Simulation summary

Task: estimate the a tunnelling model on r2SCAN (VASP, relaxed, spin orbit: False) result for Sb_Si at the a-Ti0.50(Si,Ge)0.50/Si0.5Ge0.5 contact (sample 2, plane 3, site 1, neighbours: 2 Ge, 2 Si).
Answer: log10 of the specific contact resistance in Ω cm² -9.39

Task: estimate the HSE06 result for the interfacial Si hop in Si(110)/SiO2 (model B, path O-Si⁴⁺-O around site 9, θ(Si-O-Si) = 130°, 122°).
Answer: E_f (relative to the atom in c-Si) 3.93 eV, reaction energy of the hop -1.61 eV and diffusion barrier 0.652 eV

Task: estimate the r2SCAN (our DFT code, on a learned potential's structure, coarse mesh) result for a Σ5(210) grain boundary in Cu with S in hole 1.
Answer: energy of segregation per defect -1.30 eV and grain boundary energy (GBE) -0.458 J/m²

Task: estimate the PET-MAD (a learned potential, unrelaxed) result for P_Si at the a-Ti0.33(Si,Ge)0.67/Si0.5Ge0.5 contact (sample 3, plane 3, site 1, neighbours: 1 Ge, 3 Si).
Answer: E_seg relative to the bulk -0.505 eV

Q: What does PET-MAD (a learned potential, unrelaxed) give for S for Ge in the film (site 9, with 6 Ti and 2 Ge as neighbours) at a contact of amorphous Ti0.50Ge0.50 on Ge, sample 2?
A: The E_seg relative to the bulk is -1.95 eV.

Q: What does r2SCAN (VASP, relaxed, spin orbit: False) give for sample 15 of the junction between amorphous Ti0.50(Si,Ge)0.50 and the underlying Si0.5Ge0.5 with one In atom in an interstice of the film (site 1, coordination shell of 1 Ti, 5 Ge and 2 Si)?
A: The E_seg relative to the bulk is -0.926 eV, the change in electron Schottky barrier height is -0.201 eV and the volume change on adding the dopant is 9.26 Å³.

Q: What does CCSD(T) at the basis limit give for the reaction of HF with F2Si in an H-capped Si2O2 ring?
A: The E_a is 0.511 eV and the ΔE_rxn is -1.732 eV.

Task: estimate the r2SCAN (VASP, relaxed, k points: 4) result for B_Si at the a-Ti0.50(Si,Ge)0.50/Si0.5Ge0.5 contact (sample 6, plane 3, site 1, neighbours: 2 Ge, 2 Si).
Answer: E_seg relative to the bulk -0.328 eV, change in electron Schottky barrier height 0.326 eV and volume change on adding the dopant -13.1 Å³